Simulation summary

* VNbN2 [P3m1], (11-20) surface, 7.8 Å film: DFT-PBEsol work function 3.96 eV
* ZnSnTeSe [R3m, no. 160], 2D slab, 2 layers: rev-vdW-DF2 (remark: doubtful) work function 3.68 eV
* CaNiZnP2 [I-4m2], (100) surface, 3.9 Å film: DFT-PBEsol work function 4.42 eV
* Bi₃La, film, in (111) orientation,, about 9 Å thick: DFT-HSE06 (remark: doubtful: this k-mesh is coarse for a metal) work function 3.85 eV
* YCI [C2/m, no. 12], 2D slab, 1 layer: DFT (LDA) work function 4.65 eV
* Al₃In(110) slab [Pmmm, no. 47], 4.8 Å film: DFT-PBE work function 4.13 eV
* WSSe, Br substituting for S in a sheet, 1 in 12: revTPSS (remark: doubtful) work function 3.94 eV
* TaNiAl2 [I-4m2], (100) surface, 7.5 Å film: DFT (LDA) work function 4.31 eV